Computed values

Q: What does r2SCAN+rVV10 give for the etch step (*Si)2SnF2 + F2(g) → (*Si)SnF3 + *SiF (F2 breaking the Sn-Si back bond; once the site has reacted with 1 F2; Sn in place of the reacting Si atom) on Si(100)-(2×1), with one F on each dimer atom (1.18 nm² cell) (remark: its k-points omit Γ, so the gap may be too wide)?
A: The energy of the highest occupied state of the initial slab, referenced to vacuum is -6.92 eV, the pre-reaction lowest unoccupied energy level of the slab with respect to vacuum is -5.52 eV, the top of the slab's occupied states relative to vacuum at the end of the step, with any evolved gas removed is -7.12 eV and the lowest unoccupied eigenvalue of the reacted slab, referenced to the vacuum level, with no gas-phase products present is -5.51 eV.

Task: estimate the r2SCAN+rVV10 result for the reaction O-InMe2* + NH2 → O-InMe(CH2)* + NH3 (hydrogen abstraction by a radical; following O-H* + InMe3 → O-InMe2* + CH4; the grafted In is bonded to one O and one OH of the surface) on α-cristobalite SiO₂(101) slab with 4.9 single Si–OH groups per square nanometer of surface (slab area 1.63 nm² per cell).
Answer: highest occupied orbital energy E_HOMO of the reacted slab (vacuum level at zero, any gaseous product desorbed) -5.92 eV, lowest unoccupied eigenvalue of the final-state slab (E_vac = 0, any gas-phase product removed) -2.76 eV and Δμz per cell (z outward, surface after the step minus surface before, any gaseous product removed) -0.04 e Å